formula  space group  method  fully spin-polarised energy range at the top of the valence band [eV]  opposite-spin conduction band edge above the CBM [eV]
monoclinic K2CuUCl8  P2/m, #10  r²SCAN+U  0.27  0.93